DFT results

* rubidium bromide (Pm3̄m), keeping the CsBr lattice: DFT-r2SCAN ⟨dNN⟩ 3.746 angstrom, mean Rb-site bond distance (CN = 8) 3.746 angstrom
* BaZrO3 (Pm-3m), on the lattice of BaTiO3: DFT-PBE ⟨dNN⟩ 2.180 angstrom, mean Zr-site bond distance (CN = 6) 2.014 angstrom
* Au₄InGe (P6̄m2), keeping the Cu₄InGe lattice: DFT-PBE ⟨dNN⟩ 2.573 angstrom, mean first-shell distance at the Au site 2.791 angstrom
* Ti₂PdNiSi₄ (Pm), [001] axis strained by +3.6%, remaining dimensions unchanged: DFT-PBEsol ⟨dNN⟩ 2.425 angstrom, min. Si–1NN distance 2.400 angstrom, maximum first-shell Si–neighbour separation r_max 3.046 angstrom
* TiAl3-type VPt₃, keeping the VAl₃ lattice: DFT-PBE ⟨dNN⟩ 2.664 angstrom, mean Pt-site bond distance (CN = 12) 2.758 angstrom
* cesium hexafluorobismuthate (R3̄), +1.8% shear, axes [11̄00] and [0001]: DFT-PBE ⟨dNN⟩ 2.184 angstrom, min. Cs–1NN distance 3.185 angstrom, maximum first-shell Cs–neighbour separation r_max 3.448 angstrom
* Cu₂CaO₂ (C2/c), keeping the Cu₂PbO₂ lattice: DFT-PBE ⟨dNN⟩ 1.963 angstrom, mean Ca-site bond distance (CN = 4) 2.321 angstrom
* InVTe₄ (P2/m), +2.25% biaxial strain in (001), no Poisson relaxation: PBE+D3(BJ) ⟨dNN⟩ 2.736 angstrom, min. Te–1NN distance 2.661 angstrom, maximum first-shell Te–neighbour separation r_max 2.991 angstrom
* V₂CN (P3̄m1), [0001] axis strained by +2%, remaining dimensions unchanged: DFT-PBEsol ⟨dNN⟩ 2.083 angstrom, min. V–1NN distance 2.075 angstrom, maximum first-shell V–neighbour separation r_max 2.095 angstrom
* Mg2SSe (R-3m), +2.4% biaxial strain in the (11-20) plane, other dimensions held: DFT-PBEsol ⟨dNN⟩ 2.672 angstrom, min. Mg–1NN distance 2.653 angstrom, maximum first-shell Mg–neighbour separation r_max 2.752 angstrom
* Ti₂Sn (P6₃/mmc), +1% biaxial strain in (0001), no Poisson relaxation: DFT-PBEsol ⟨dNN⟩ 2.751 angstrom, min. Ti–1NN distance 2.736 angstrom, maximum first-shell Ti–neighbour separation r_max 3.069 angstrom
* dinickel germanide (Pnma), +1.5% biaxial strain in (010), no Poisson relaxation: DFT-PBE ⟨dNN⟩ 2.410 angstrom, min. Ni–1NN distance 2.393 angstrom, maximum first-shell Ni–neighbour separation r_max 2.890 angstrom
* selenium (P3₁21), [112̄0] axis strained by +2%, remaining dimensions unchanged: PBE+D3(BJ) ⟨dNN⟩ 2.440 angstrom, min. Se–1NN distance 2.440 angstrom, maximum first-shell Se–neighbour separation r_max 2.444 angstrom
* TiAu (Pm3̄m), keeping the TiPd lattice: DFT-PBE ⟨dNN⟩ 2.749 angstrom, mean Au-site bond distance (CN = 8) 2.749 angstrom
* CaPb2Zr3O9 (Amm2), +2% uniaxial strain along [010], other dimensions held: DFT-PBEsol ⟨dNN⟩ 2.087 angstrom, min. Pb–1NN distance 2.324 angstrom, maximum first-shell Pb–neighbour separation r_max 2.324 angstrom
* LiCu4PSb2 (P4/mmm), on the lattice of LiCu4PAs2: DFT-PBEsol ⟨dNN⟩ 2.305 angstrom, mean Sb-site bond distance (CN = 5) 2.497 angstrom